First-principles data

1. SrMgSn6 (Amm2), Sn-119 Mossbauer data: DFT-r2SCAN mean isomer shift against CaSnO3 or SnO2 2.52 mm/s
2. KHg3F7 (C2/m): DFT-r2SCAN electron density of states mass 0.43 m_e, effective density of conduction states at 300 K 7.2e+18 per cm³, distance to the next conduction band 3.66 eV, hole mass 3.9 m_e, hole density of states mass 7.4 m_e, effective density of valence states at 300 K 5e+20 per cm³
3. RbSrTiF6 (Imma): r2SCAN+U shifted to the HSE06 gap onset of direct absorption at 1 per μm 5.40 eV, theoretical onset above band gap 2.13 eV, onset of direct absorption at 10 per μm 7.91 eV, direct absorption at 589 nm 0.00 per μm, efficiency of an ideal solar cell 0.5 μm thick by direct absorption 0.2 %
4. kalicinite (potassium bicarbonate): r2SCAN+rVV10 hole mass (at 7° from c) 2.4 m_e, hole mass (along b) 6.1 m_e